Task: estimate the harmonic transition-state theory on optB88-vdW//rev-vdW-DF2 result for conversion of surface-bound Mo(N(CH₃)₂)4 into Mo(CH₃NCH₂)(N(CH₃)₂)3* and an adsorbed H atom on a (321) molybdenum surface with a coadsorbed CO layer of 6.6 per nm² (slab cell with a surface area of 1.67 nm²) (remark: the same calculation in rev-vdW-DF2 missed its lab check on clean surfaces' barriers; may be too fast, as any rise to the separated fragments isn't counted).
Answer: log10(reaction probability per collision from the gas) at 300 °C, site blocking by the layer ignored 0.0